ordered Ta0.25Nb0.75Co in Pm, no. 6
functional: vdW-DF2
remark: doubtful: it includes the strain energy of another functional's geometry
ΔE_mix vs. Cmcm TaCo and Cmcm NbCo: -0.186 meV per atom